Relaxed structures from a DFT study of a Si dangling bond (backed by two O and one Si) near the interface of SiO2 on Si0.75Ge0.25(110) strained to Si

They can include metastable forms and reference structures, such as a clean host or a free molecule. Learned potentials proposed many of the starting structures, and made any amorphous part.

A reaction's end (ClGe24H7O73Si128), relaxed in r2SCAN:
233
Lattice="10.8886 0 0 0 11.5491 0 -0.1192 0.8476 31.2664" pbc="T T T"
Si 1.506 0.33 0.628
Si 7.938 2.159 0.64
Si 1.495 4.07 0.589
Si 7.971 6.081 0.637
Si 1.462 7.903 0.643
Si 2.842 6.026 0.677
Si 2.73 9.883 0.701
Si 2.912 2.204 0.806
Si 6.69 4.135 0.837
Si 6.714 8.036 0.842
Si 8.072 9.942 0.802
Si 6.628 0.219 0.857
Si 0.007 0.301 2.505
Si 9.497 2.199 2.461
Si 0.014 4.118 2.484
Si 9.499 6.026 2.467
Ge 0.017 7.953 2.563
Si 9.539 9.925 2.616
Si 4.022 6.044 2.706
Si 3.99 9.903 2.691
Si 5.353 0.242 2.789
Si 4.062 2.178 2.808
Ge 5.407 4.126 2.808
Ge 5.393 7.992 2.79
Si 1.241 0.268 4.539
Si 8.16 2.191 4.463
Si 1.288 4.158 4.502
Si 8.203 6.045 4.492
Si 6.79 0.284 4.618
Si 2.669 6.046 4.601
Si 1.3 7.943 4.602
Ge 2.646 9.9 4.631
Ge 8.187 9.899 4.598
Ge 2.615 2.197 4.651
Si 6.86 4.13 4.655
Si 6.823 7.944 4.667
Si 10.852 0.243 6.503
Ge 9.469 2.168 6.473
Ge -0.021 4.149 6.496
Si 5.471 4.143 6.548
Si 4.083 6.042 6.498
Si 9.499 6.087 6.461
Si -0.023 7.977 6.541
Si 5.459 0.254 6.555
Ge 4.079 2.205 6.59
Si 5.435 7.97 6.565
Si 4.083 9.896 6.556
Si 9.515 9.886 6.573
Ge 8.124 6.061 8.415
Ge 1.347 0.265 8.462
Si 6.793 0.263 8.48
Si 2.703 2.218 8.526
Si 8.127 2.187 8.457
Si 1.338 4.105 8.473
Si 6.777 4.1 8.482
Ge 2.72 6.048 8.465
Si 1.341 7.993 8.464
Si 6.751 8.004 8.517
Si 2.739 9.872 8.492
Si 8.147 9.896 8.487
Si 9.493 2.185 10.379
Si -0.011 4.085 10.395
Ge 5.42 4.122 10.446
Si 4.081 6.083 10.418
Ge 9.544 6.061 10.388
Si 0.019 8.016 10.415
Si 9.516 9.897 10.4
Si -0.032 11.816 10.426
Ge 5.408 11.812 10.432
Si 4.016 2.199 10.456
Si 5.433 7.985 10.471
Si 4.04 9.86 10.458
Si 8.136 2.189 12.304
Si 1.324 4.101 12.33
Ge 2.683 6.063 12.339
Si 1.35 11.801 12.345
Si 2.68 2.186 12.381
Si 6.786 4.092 12.397
Ge 8.137 6.052 12.373
Si 1.313 8.017 12.384
Si 6.747 7.99 12.429
Si 2.714 9.896 12.406
Ge 8.165 9.896 12.371
Si 6.78 11.832 12.384
Ge 9.529 2.213 14.229
Si 4.057 2.17 14.287
Si 5.427 4.07 14.312
Si 0.011 4.15 14.268
Ge 4.105 6.065 14.319
Si 9.535 6.063 14.293
Si -0.022 7.98 14.327
Ge 0.022 11.777 14.331
Si 5.418 11.826 14.3
Si 5.435 8.03 14.394
Si 4.038 9.917 14.378
Si 9.491 9.863 14.355
Si 1.461 4.092 16.117
Si 2.783 2.163 16.247
Ge 8.208 2.187 16.241
Si 6.753 4.084 16.238
Si 2.727 6.03 16.247
Ge 8.092 6.044 16.191
Si 8.076 9.915 16.233
Si 6.759 11.831 16.223
Ge 1.316 7.975 16.328
Si 1.354 11.847 16.322
Si 6.703 8.014 16.394
Si 2.717 9.925 16.366
Si 0.206 4.163 18.036
Si 9.543 5.928 18.042
Si 9.403 9.982 18.137
Si 4.126 2.179 18.196
Si 9.663 2.318 18.15
Si 5.46 4.104 18.202
Si 4.049 5.978 18.174
Si 10.644 7.993 18.174
Si 5.472 11.802 18.185
Si -0.029 11.816 18.252
Si 5.28 7.945 18.368
Si 4.016 9.991 18.367
H 3.218 2.165 19.381
O 8.63 2.75 19.365
O 1.125 4.222 19.423
O 8.623 5.504 19.353
O 8.516 10.075 19.533
O 6.449 11.732 19.514
O 6.395 4.117 19.571
O 3.152 5.93 19.553
O 0.869 11.617 19.62
O 6.041 7.658 19.826
O 3.176 10.354 19.754
Si 7.973 4.128 19.913
Si 1.914 5.291 20.358
Si 0.272 7.94 20.429
Si 7.427 10.843 20.441
Si 1.796 10.672 20.56
O 0.918 6.484 20.766
O 1.131 9.24 20.88
H 9.853 7.995 21.113
Si 6.061 8.201 21.344
O 6.637 9.713 21.292
O 8.274 4.115 21.478
O 8.11 11.865 21.492
O 2.449 4.568 21.693
O 4.59 8.27 22.036
O 1.953 11.444 21.969
O 6.926 7.215 22.325
O 3.054 2.14 22.537
O 4.927 3.998 22.546
Si 3.328 3.723 22.727
O 6.603 2.02 22.907
Si 8.697 4.585 22.938
Si 7.698 0.839 22.965
O 9.134 6.165 23
Si 2.085 0.999 23.148
H 10.791 6.708 23.298
Cl 0.898 7.529 23.443
Si 6.062 3.395 23.547
O 9.961 3.746 23.466
Si 8.046 7.287 23.507
O 0.698 1.694 23.628
Si 4.412 8.384 23.646
O 9.013 1.308 23.749
O 8.381 8.876 23.664
O 7.338 4.368 23.803
O 7.004 11.188 23.764
O 3.187 9.347 24.026
Si 10.204 2.299 24.174
O 4.079 6.911 24.249
O 2.945 4.07 24.274
O 5.8 8.957 24.278
Si 7.21 9.747 24.419
O 2.744 11.862 24.467
H 0.409 9.398 24.665
O 5.335 3.191 24.988
O 0.803 10.229 24.953
Si 2.411 10.369 25.023
O 7.832 6.846 25.065
Si 3.933 3.793 25.543
O 10.114 2.529 25.782
Si 3.655 6.684 25.804
O 2.062 6.816 26.045
O 7.593 9.978 25.971
O 10.303 7.121 26.175
O 9.048 4.869 26.338
O 4.153 5.22 26.284
Si 8.814 6.47 26.309
H 6.617 0.736 26.483
O 3.276 2.717 26.533
O 2.918 10.098 26.542
O 4.395 7.87 26.603
Si 9.454 3.429 26.957
Si 0.801 7.034 27.017
Si 6.771 10.931 27.012
Si 4.086 9.289 27.319
O 5.346 10.262 27.273
O 8.121 2.788 27.629
O 8.123 7.049 27.644
O 1.382 1.351 27.793
O 1.024 8.377 27.871
Si 2.65 2.332 27.956
O 0.756 5.85 28.094
O 10.475 3.578 28.206
O 7.504 10.963 28.45
O 9.885 12.083 28.568
O 2.164 3.691 28.704
O 9.692 9.478 28.709
O 3.727 1.529 28.864
Si 0.75 4.462 28.884
O 7.407 4.953 28.935
O 3.833 8.872 28.868
Si 7.458 3.353 28.997
Si 7.424 6.553 29.005
Si 0.559 12.169 28.971
O 5.928 2.861 29.088
O 5.91 7.131 29.094
Si 0.367 9.23 29.056
O 1.126 10.66 29.146
Si 8.952 10.866 29.102
Si 4.798 2.092 29.933
Si 4.755 7.976 29.862
O 8.312 2.901 30.312
O 8.318 6.995 30.296
O 0.692 1.379 30.398
O 0.495 4.757 30.454
O 0.481 8.537 30.512
O 3.776 6.96 30.661
O 8.876 10.936 30.71
O 5.509 0.923 30.794
H 3.56 10.75 30.832
O 4.001 3.082 30.935
O 5.507 8.991 30.868
H 5.6 5.032 30.985

A reaction's end (ClGe24H7O73Si128), relaxed in r2SCAN:
233
Lattice="10.8886 0 0 0 11.5491 0 -0.1192 0.8476 31.2664" pbc="T T T"
Si 1.488 4.08 0.544
Si 1.491 0.309 0.613
Si 7.929 2.142 0.636
Si 7.957 6.064 0.63
Si 1.452 7.886 0.63
Si 2.842 6.015 0.694
Si 2.721 9.866 0.691
Si 2.89 2.195 0.771
Si 6.682 4.117 0.837
Si 6.702 8.023 0.823
Si 8.066 9.927 0.806
Si 6.62 0.203 0.859
Si 0.004 0.29 2.5
Si 9.494 2.188 2.453
Si 0.01 4.109 2.454
Si 9.493 6.018 2.457
Ge 0.017 7.941 2.561
Si 9.537 9.912 2.618
Si 4.022 6.043 2.717
Si 3.985 9.895 2.682
Si 5.34 0.24 2.785
Si 4.041 2.175 2.783
Ge 5.397 4.117 2.806
Ge 5.395 7.988 2.782
Si 1.243 0.263 4.533
Si 8.161 2.187 4.459
Si 1.287 4.155 4.482
Si 8.203 6.04 4.486
Si 6.787 0.283 4.612
Ge 2.614 2.194 4.641
Si 6.859 4.125 4.649
Si 2.67 6.042 4.608
Si 1.301 7.939 4.603
Ge 2.648 9.895 4.628
Ge 8.188 9.898 4.598
Si 6.826 7.941 4.66
Si 10.86 0.244 6.5
Ge 9.475 2.168 6.468
Si 5.479 4.144 6.549
Ge -0.013 4.15 6.486
Si 4.09 6.042 6.503
Si 9.505 6.087 6.455
Si -0.017 7.979 6.545
Si 5.466 0.256 6.554
Ge 4.085 2.207 6.58
Si 5.443 7.971 6.563
Si 4.09 9.897 6.553
Si 9.521 9.888 6.572
Ge 8.139 6.066 8.415
Ge 1.359 0.271 8.458
Si 6.807 0.269 8.479
Si 2.716 2.225 8.521
Si 8.142 2.193 8.457
Si 1.349 4.111 8.467
Si 6.792 4.105 8.482
Ge 2.731 6.054 8.471
Si 1.352 7.999 8.472
Si 6.765 8.01 8.514
Si 2.752 9.878 8.493
Si 8.162 9.901 8.489
Si 4.035 2.21 10.449
Si 9.509 2.196 10.38
Si 0.009 4.095 10.398
Ge 5.439 4.133 10.448
Si 4.102 6.095 10.42
Ge 9.565 6.072 10.388
Si 0.042 8.027 10.433
Si 9.535 9.906 10.402
Si -0.013 11.827 10.427
Ge 5.427 11.823 10.433
Si 5.452 7.996 10.47
Si 4.058 9.871 10.459
Si 8.155 2.205 12.308
Si 1.356 4.121 12.33
Ge 2.716 6.08 12.348
Si 1.377 11.816 12.341
Si 2.709 2.201 12.379
Si 6.807 4.112 12.402
Ge 8.161 6.07 12.374
Si 1.345 8.032 12.409
Si 6.765 8.004 12.431
Si 2.743 9.913 12.414
Ge 8.186 9.907 12.373
Si 6.801 11.844 12.387
Ge 9.576 2.244 14.213
Si 4.096 2.188 14.282
Si 5.461 4.093 14.327
Si 0.046 4.181 14.268
Ge 4.123 6.085 14.343
Si 9.564 6.09 14.293
Ge 0.045 11.794 14.324
Si 5.458 11.841 14.316
Si 0.017 7.998 14.363
Si 5.457 8.048 14.403
Si 4.063 9.934 14.394
Si 9.524 9.872 14.35
Si 1.48 4.108 16.131
Si 2.804 2.185 16.224
Ge 8.293 2.235 16.237
Si 6.803 4.115 16.249
Ge 8.119 6.093 16.186
Si 8.129 9.919 16.235
Si 6.871 11.878 16.198
Si 2.735 6.052 16.273
Si 1.387 11.864 16.305
Ge 1.314 7.997 16.414
Si 6.715 8.046 16.409
Si 2.741 9.945 16.388
Si 9.551 5.911 18.046
Si 4.158 2.211 18.149
Si 0.22 4.175 18.053
Si 5.583 11.895 18.126
Si 9.719 2.296 18.182
Si 5.487 4.126 18.198
Si 4.063 5.998 18.194
Si 9.431 9.998 18.162
Si 0.039 11.793 18.247
Si 10.639 7.978 18.317
Si 4.137 10.111 18.317
Si 5.263 7.987 18.382
H 3.268 2.181 19.347
O 8.609 5.399 19.303
O 8.657 2.67 19.391
O 1.067 4.331 19.473
O 8.495 10.195 19.504
O 6.447 11.829 19.531
O 6.398 4.038 19.581
O 3.173 5.918 19.58
O 0.953 11.511 19.591
O 3.484 10.776 19.709
Si 7.976 4.044 19.924
O 5.955 7.658 19.856
H 8.393 7.299 20.225
H 8.543 8.023 20.228
Si 1.947 5.304 20.421
Si 7.405 10.908 20.449
Si 0.66 8.04 20.478
O 1.867 9.108 20.52
Si 2.057 10.722 20.478
O 1.079 6.559 20.978
O 6.625 9.739 21.256
Si 6.023 8.239 21.359
O 8.278 4.093 21.484
O 8.077 11.886 21.542
O 2.455 4.465 21.686
Cl 10.319 8.859 21.91
O 4.548 8.339 22.034
O 1.956 11.37 21.954
O 6.846 7.251 22.371
O 3.059 2.049 22.581
O 4.904 3.954 22.57
Si 3.317 3.639 22.745
Si 8.689 4.595 22.945
Si 7.659 0.828 23.024
O 6.558 1.999 22.98
O 9.077 6.174 23.003
Si 2.041 0.928 23.147
O 9.942 3.732 23.471
Si 7.987 7.262 23.539
O 0.645 1.644 23.571
Si 6.043 3.395 23.592
Si 4.346 8.377 23.64
O 8.974 1.294 23.811
O 7.328 4.352 23.805
O 8.271 8.851 23.787
O 6.961 11.174 23.808
O 3.055 9.252 24.011
Si 10.185 2.288 24.174
O 4.073 6.876 24.211
O 2.894 4.003 24.274
O 5.674 9.004 24.335
H 0.288 9.517 24.309
Si 7.107 9.741 24.497
O 2.591 11.745 24.485
O 5.313 3.252 25.039
Si 2.291 10.243 25.04
O 7.729 6.775 25.081
O 0.703 9.938 25.067
Si 3.869 3.781 25.56
Si 3.559 6.689 25.745
O 10.145 2.519 25.786
O 1.957 6.926 25.836
O 7.479 9.982 26.047
O 10.228 7.104 26.097
O 9.023 4.834 26.337
O 3.975 5.224 26.294
Si 8.759 6.429 26.288
O 3.255 2.667 26.535
H 6.484 0.732 26.583
O 4.302 7.84 26.593
O 2.831 10.044 26.557
Si 0.745 7.029 26.898
Si 9.454 3.405 26.957
Si 6.663 10.923 27.096
Si 3.998 9.243 27.342
O 5.247 10.234 27.358
O 8.124 2.751 27.626
O 8.113 7.013 27.645
O 1.362 1.302 27.791
O 0.833 5.761 27.882
O 0.944 8.299 27.865
Si 2.633 2.277 27.959
O 10.46 3.57 28.218
O 7.442 10.949 28.511
O 9.852 12.041 28.551
O 2.157 3.634 28.713
O 9.634 9.44 28.724
Si 0.771 4.466 28.818
O 3.714 1.479 28.866
O 7.37 4.919 28.922
O 3.757 8.793 28.886
Si 7.447 3.32 28.987
Si 7.402 6.519 28.998
Si 0.314 9.176 29.046
Si 0.527 12.118 28.96
O 5.923 2.809 29.072
O 5.891 7.108 29.083
O 1.084 10.603 29.12
Si 8.914 10.839 29.113
Si 4.788 2.055 29.926
Si 4.736 7.939 29.864
O 8.301 2.884 30.309
O 8.299 6.957 30.289
O 0.66 1.325 30.389
O 0.533 4.863 30.371
O 0.456 8.502 30.511
O 3.796 6.916 30.696
O 8.88 10.929 30.723
O 5.496 0.896 30.801
O 5.494 8.977 30.847
H 3.549 10.735 30.821
O 3.995 3.059 30.917
H 5.595 5.007 30.982

A reaction's end (ClGe24H7O73Si128), relaxed in r2SCAN:
233
Lattice="10.8886 0 0 0 11.5491 0 -0.1192 0.8476 31.2664" pbc="T T T"
Si 1.493 4.064 0.543
Si 1.532 0.307 0.62
Si 7.952 2.131 0.632
Si 7.974 6.061 0.629
Si 1.469 7.883 0.613
Si 2.841 5.997 0.709
Si 2.746 9.856 0.691
Si 6.633 0.2 0.848
Si 2.917 2.197 0.778
Si 6.705 4.108 0.829
Si 6.715 8.016 0.819
Si 8.08 9.925 0.787
Si 0.015 4.094 2.45
Si 0.017 0.277 2.49
Si 9.505 2.172 2.453
Si 9.506 6.007 2.454
Ge 0.029 7.932 2.544
Si 9.545 9.901 2.606
Si 4.028 6.035 2.725
Si 3.998 9.886 2.684
Si 5.352 0.232 2.776
Si 4.062 2.172 2.787
Ge 5.413 4.114 2.797
Ge 5.405 7.98 2.778
Si 1.247 0.25 4.527
Si 8.166 2.173 4.455
Si 1.292 4.141 4.477
Si 8.211 6.028 4.481
Si 6.793 0.269 4.606
Ge 2.619 2.181 4.635
Si 6.867 4.114 4.645
Si 2.672 6.03 4.61
Si 1.305 7.926 4.592
Ge 2.652 9.882 4.623
Ge 8.194 9.884 4.589
Si 6.832 7.928 4.657
Si 5.464 0.239 6.545
Si 10.859 0.229 6.493
Ge 9.475 2.153 6.465
Ge -0.014 4.134 6.479
Si 5.478 4.127 6.541
Si 4.089 6.026 6.502
Si 9.505 6.072 6.451
Si -0.019 7.964 6.533
Si 4.089 9.881 6.547
Ge 4.084 2.191 6.578
Si 5.442 7.955 6.557
Si 9.52 9.873 6.566
Ge 8.132 6.047 8.407
Si 6.8 0.25 8.471
Ge 1.353 0.252 8.455
Si 2.709 2.205 8.516
Si 8.134 2.174 8.45
Si 1.343 4.092 8.462
Si 6.784 4.086 8.477
Ge 2.725 6.035 8.466
Si 1.346 7.98 8.459
Si 6.759 7.991 8.51
Si 2.745 9.859 8.483
Si 8.155 9.883 8.484
Si 4.021 2.188 10.448
Si 9.499 2.174 10.374
Si -0.003 4.074 10.389
Ge 5.425 4.11 10.443
Ge 9.551 6.049 10.381
Si 4.089 6.072 10.418
Si 0.026 8.005 10.413
Si 4.045 9.849 10.449
Si 9.523 9.886 10.4
Si -0.025 11.806 10.422
Ge 5.414 11.801 10.422
Si 5.44 7.974 10.465
Si 8.141 2.181 12.299
Si 1.334 4.093 12.326
Ge 2.694 6.054 12.34
Si 1.356 11.792 12.342
Si 2.69 2.176 12.377
Si 6.79 4.083 12.397
Ge 8.142 6.042 12.366
Si 1.322 8.006 12.386
Si 6.753 7.981 12.425
Si 2.72 9.887 12.397
Ge 8.172 9.887 12.373
Si 6.785 11.822 12.374
Ge 9.541 2.213 14.219
Si 4.067 2.162 14.286
Si 0.022 4.148 14.265
Si 5.438 4.062 14.321
Ge 4.112 6.057 14.324
Si 9.538 6.054 14.286
Si -0.017 7.968 14.329
Ge 0.025 11.772 14.329
Si 5.43 11.816 14.293
Si 5.44 8.024 14.392
Si 4.043 9.909 14.368
Si 9.499 9.852 14.361
Si 1.464 4.091 16.124
Si 2.783 2.162 16.24
Ge 8.234 2.19 16.237
Ge 8.093 6.047 16.182
Si 6.8 11.829 16.198
Si 6.761 4.08 16.255
Si 2.735 6.027 16.255
Ge 1.307 7.962 16.341
Si 2.704 9.914 16.343
Si 8.099 9.898 16.253
Si 1.355 11.843 16.32
Si 6.706 8.01 16.394
Si 0.196 4.176 18.039
Si 9.53 5.928 18.04
Si 5.484 11.805 18.123
Si 4.131 2.173 18.181
Si 9.683 2.305 18.158
Si 5.46 4.101 18.226
Si 4.045 5.979 18.194
Si 10.668 7.966 18.232
Si 9.415 9.966 18.177
Si 4.04 10.001 18.302
Si -0.011 11.793 18.264
Si 5.275 7.95 18.365
O 8.599 5.497 19.34
H 3.225 2.132 19.368
O 8.626 2.738 19.35
O 1.069 4.301 19.447
O 6.415 11.701 19.477
O 6.393 4.096 19.599
O 3.123 5.959 19.56
O 8.525 10.111 19.567
O 0.893 11.551 19.622
O 3.274 10.435 19.709
O 6.001 7.711 19.85
Si 7.978 4.113 19.917
Si 1.914 5.305 20.401
Si 7.406 10.878 20.442
Si 0.382 7.934 20.482
Si 1.896 10.662 20.537
O 1.369 9.167 20.846
O 0.999 6.506 20.97
H 9.986 8.078 21.191
O 6.662 9.74 21.331
Si 6.005 8.259 21.365
O 8.329 4.103 21.472
O 8.009 11.978 21.456
O 2.474 4.479 21.656
O 2.055 11.465 21.929
O 4.527 8.394 22.036
O 6.801 7.24 22.373
O 3.14 2.108 22.612
O 4.938 4.054 22.563
Si 3.355 3.707 22.734
Cl 10.347 10.438 22.741
Si 8.744 4.633 22.918
Si 7.67 0.918 22.955
O 6.51 2.032 22.958
O 9.081 6.228 22.974
Si 2.1 0.992 23.142
H 9.367 9.62 23.131
O 0.694 1.715 23.546
O 10.041 3.851 23.461
Si 7.943 7.235 23.531
Si 6.069 3.451 23.57
Si 4.327 8.44 23.646
O 8.967 1.491 23.695
O 8.251 8.842 23.742
O 7.386 4.37 23.783
O 7.08 11.225 23.779
Si 10.232 2.38 24.127
O 3.064 9.322 24.084
O 4.077 6.931 24.202
O 2.923 4.078 24.259
O 5.679 9.076 24.311
Si 7.109 9.798 24.472
O 2.618 11.812 24.494
H 0.244 10.085 24.668
O 5.349 3.317 25.022
O 7.721 6.798 25.082
Si 2.386 10.343 25.157
O 0.834 10.013 25.432
Si 3.899 3.826 25.541
O 10.161 2.555 25.746
Si 3.554 6.711 25.73
O 1.952 6.926 25.817
O 7.515 10.014 26.013
O 10.222 7.138 26.101
O 9.027 4.857 26.332
O 3.996 5.258 26.289
Si 8.761 6.45 26.293
O 3.297 2.694 26.5
H 6.261 12.174 26.55
O 4.299 7.843 26.591
O 3.077 10.189 26.617
Si 9.476 3.422 26.936
Si 0.75 7.059 26.886
Si 6.684 10.89 27.115
Si 4.079 9.208 27.417
O 8.157 2.752 27.614
O 8.101 7.036 27.641
O 5.449 9.999 27.589
O 1.422 1.327 27.765
O 0.986 8.331 27.842
Si 2.681 2.316 27.93
O 0.824 5.8 27.886
O 10.495 3.583 28.186
O 7.547 11.108 28.451
O 9.937 12.099 28.565
O 2.194 3.677 28.67
O 9.683 9.499 28.695
O 3.761 1.516 28.836
Si 0.795 4.486 28.798
O 7.448 4.918 28.924
O 3.724 8.71 28.922
Si 0.612 12.145 28.95
Si 7.494 3.318 28.985
Si 7.419 6.517 29.003
Si 0.359 9.209 29.023
O 5.961 2.837 29.08
O 5.892 7.057 29.099
O 1.151 10.624 29.107
Si 8.983 10.905 29.1
Si 4.819 2.078 29.919
Si 4.742 7.887 29.89
O 8.339 2.868 30.308
O 8.315 6.977 30.287
O 0.753 1.352 30.377
O 0.557 4.85 30.359
O 0.481 8.524 30.485
O 3.827 6.859 30.739
O 8.902 10.948 30.71
O 5.514 0.905 30.786
O 5.504 8.948 30.845
H 3.58 10.731 30.824
O 4.01 3.067 30.912
H 5.625 4.99 30.969

A reaction's end (ClGe24H7O73Si128), relaxed in r2SCAN:
233
Lattice="10.8886 0 0 0 11.5491 0 -0.1192 0.8476 31.2664" pbc="T T T"
Si 1.488 4.08 0.542
Si 1.488 0.305 0.609
Si 7.924 2.142 0.642
Si 7.955 6.066 0.63
Si 1.452 7.883 0.622
Si 2.844 6.014 0.687
Si 2.719 9.865 0.687
Si 2.884 2.192 0.771
Si 6.679 4.118 0.836
Si 6.696 8.024 0.817
Si 8.062 9.926 0.799
Si 6.617 0.202 0.856
Si 0.007 4.11 2.45
Si 0 0.289 2.495
Si 9.492 2.188 2.453
Si 9.49 6.018 2.456
Ge 0.015 7.941 2.553
Si 9.533 9.911 2.611
Si 4.02 6.043 2.712
Si 3.981 9.894 2.679
Si 5.337 0.239 2.783
Si 4.039 2.174 2.781
Ge 5.394 4.116 2.804
Ge 5.391 7.988 2.777
Si 1.239 0.264 4.529
Si 8.159 2.187 4.457
Si 1.284 4.155 4.478
Si 8.2 6.04 4.485
Si 6.784 0.283 4.609
Ge 2.611 2.195 4.638
Si 6.856 4.125 4.647
Si 2.666 6.043 4.602
Si 1.298 7.939 4.596
Ge 2.644 9.895 4.625
Ge 8.185 9.898 4.592
Si 6.823 7.942 4.655
Si 10.857 0.244 6.496
Ge 9.472 2.169 6.466
Si 5.476 4.144 6.546
Ge -0.016 4.151 6.482
Si 4.087 6.042 6.497
Si 9.501 6.088 6.454
Si -0.021 7.979 6.537
Si 4.087 9.898 6.549
Si 5.462 0.257 6.551
Ge 4.082 2.208 6.578
Si 5.439 7.971 6.557
Si 9.518 9.889 6.565
Ge 8.136 6.067 8.414
Ge 1.356 0.273 8.455
Si 6.803 0.27 8.476
Si 2.713 2.226 8.519
Si 8.138 2.194 8.454
Si 1.345 4.112 8.463
Si 6.788 4.106 8.48
Ge 2.728 6.054 8.466
Si 1.349 8 8.462
Si 6.762 8.011 8.508
Si 2.749 9.879 8.49
Si 8.158 9.903 8.481
Si 4.031 2.212 10.448
Si 9.506 2.197 10.377
Si 0.005 4.096 10.393
Ge 5.437 4.134 10.447
Si 4.099 6.095 10.415
Ge 9.56 6.073 10.388
Si 0.037 8.028 10.42
Si 9.532 9.909 10.392
Si -0.016 11.829 10.424
Ge 5.424 11.826 10.432
Si 5.449 7.997 10.464
Si 4.055 9.873 10.455
Si 8.155 2.207 12.306
Si 1.351 4.12 12.325
Ge 2.711 6.079 12.341
Si 1.375 11.819 12.34
Si 2.707 2.203 12.38
Si 6.804 4.111 12.403
Ge 8.156 6.071 12.377
Si 1.342 8.033 12.389
Si 6.763 8.007 12.423
Si 2.739 9.915 12.41
Ge 8.181 9.913 12.358
Si 6.796 11.849 12.388
Ge 9.569 2.243 14.217
Si 4.088 2.192 14.289
Si 5.458 4.093 14.329
Si 0.042 4.181 14.263
Ge 4.123 6.084 14.332
Si 9.559 6.088 14.297
Si 0.009 7.999 14.334
Si 9.523 9.88 14.329
Ge 0.049 11.798 14.326
Si 5.454 11.847 14.321
Si 5.452 8.049 14.39
Si 4.062 9.94 14.389
Si 1.475 4.123 16.126
Si 2.798 2.196 16.238
Ge 8.281 2.228 16.242
Ge 8.122 6.082 16.201
Si 8.122 9.918 16.203
Si 6.852 11.871 16.216
Si 6.795 4.111 16.257
Si 2.745 6.061 16.267
Si 1.381 11.87 16.32
Ge 1.326 8.004 16.358
Si 6.722 8.041 16.384
Si 2.745 9.951 16.385
Si 0.219 4.195 18.049
Si 9.55 5.945 18.073
Si 9.408 9.997 18.131
Si 4.153 2.223 18.169
Si 9.706 2.325 18.186
Si 5.485 4.146 18.217
Si 4.072 6.024 18.195
Si 10.669 7.999 18.243
Si 5.553 11.889 18.153
Si 4.125 10.082 18.335
Si 0.008 11.796 18.255
Si 5.319 7.987 18.376
H 3.257 2.178 19.363
O 8.618 2.758 19.35
O 1.122 4.323 19.438
O 8.632 5.508 19.375
O 8.407 10.175 19.423
O 6.401 4.136 19.598
O 3.176 5.975 19.581
O 0.914 11.454 19.59
O 6.401 11.841 19.57
O 3.417 10.661 19.733
O 6.103 7.673 19.813
Si 7.981 4.13 19.94
Si 1.966 5.31 20.406
Si 0.6 7.989 20.416
Si 7.39 10.9 20.436
Si 1.997 10.686 20.516
O 1.727 9.098 20.71
H 0.23 2.495 20.966
O 1.038 6.525 20.953
H 10.653 1.924 21.058
Si 6.1 8.211 21.337
O 6.633 9.74 21.277
O 8.299 4.106 21.499
O 8.109 11.867 21.514
Cl 9.942 8.655 21.576
O 2.496 4.475 21.666
O 4.613 8.245 21.997
O 1.924 11.399 21.961
O 6.953 7.238 22.333
O 3.072 2.055 22.572
O 4.941 3.933 22.564
Si 3.348 3.643 22.732
Si 7.701 0.801 23.006
O 6.602 1.976 22.98
Si 8.719 4.571 22.971
O 9.137 6.136 23.071
Si 2.073 0.933 23.166
O 9.967 3.694 23.484
Si 8.046 7.247 23.549
Si 6.072 3.367 23.593
Si 4.394 8.33 23.602
O 0.705 1.637 23.674
O 9.03 1.247 23.782
O 7.354 4.323 23.825
O 8.334 8.834 23.809
O 7.004 11.148 23.792
O 3.11 9.226 23.955
Si 10.208 2.259 24.2
O 4.099 6.845 24.201
H 0.326 9.505 24.234
O 2.922 4.012 24.259
O 5.723 8.963 24.29
Si 7.144 9.717 24.486
O 2.677 11.719 24.463
O 5.324 3.22 25.032
O 0.749 9.935 24.981
Si 2.343 10.213 24.986
O 7.736 6.771 25.087
Si 3.886 3.768 25.55
Si 3.587 6.673 25.737
O 10.119 2.49 25.807
O 1.985 6.921 25.838
O 7.483 9.965 26.043
O 10.245 7.088 26.086
O 9.027 4.826 26.341
O 4 5.207 26.29
Si 8.771 6.421 26.289
O 3.252 2.66 26.52
O 2.845 9.997 26.513
H 6.498 0.724 26.561
O 4.344 7.822 26.577
Si 0.762 7.021 26.889
Si 9.447 3.397 26.969
Si 6.669 10.916 27.082
Si 4.016 9.223 27.319
O 5.247 10.236 27.344
O 8.116 2.748 27.638
O 8.134 7.01 27.648
O 1.364 1.297 27.783
Si 2.635 2.273 27.948
O 0.845 5.753 27.875
O 0.946 8.295 27.854
O 10.46 3.566 28.224
O 7.444 10.946 28.5
O 9.855 12.038 28.546
O 2.161 3.628 28.705
O 9.637 9.438 28.716
Si 0.776 4.461 28.814
O 3.719 1.477 28.855
O 7.38 4.922 28.929
O 3.765 8.779 28.863
Si 7.444 3.323 28.996
Si 7.414 6.521 28.999
Si 0.317 9.172 29.035
Si 0.53 12.114 28.952
O 5.916 2.821 29.079
O 5.902 7.109 29.08
O 1.088 10.599 29.108
Si 8.914 10.836 29.105
Si 4.784 2.056 29.924
Si 4.739 7.935 29.854
O 8.298 2.882 30.315
O 8.306 6.961 30.292
O 0.663 1.32 30.382
O 0.54 4.862 30.366
O 0.461 8.499 30.5
O 3.797 6.914 30.687
O 8.876 10.925 30.715
O 5.495 0.898 30.797
O 5.489 8.977 30.84
H 3.547 10.735 30.816
O 3.985 3.055 30.915
H 5.591 5.005 30.982
